When In3AlN2P2 in Cm, No. 8 is calculated with DFT (PBE), the formation energy per atom is -0.15 eV/atom.
When a neutral mercury vacancy defect (v_Hg) in LiHg3 in P6_3/mmc, No. 194 (Li-rich case, periodic cell with 24 atoms) is calculated with PBE+D4 (remark: doubtful: it includes the strain energy of another functional's geometry), the defect formation enthalpy ΔH_f is 0.46 eV.
When a 2D sheet of BC15 (mid pair) is calculated with DFT (PBE) (remark: doubtful), the E_vac − E_F is 5.08 eV.
When NaLiCO3 in C2/m is calculated with DFT (PBEsol), the formation energy per atom is -1.78 eV/atom.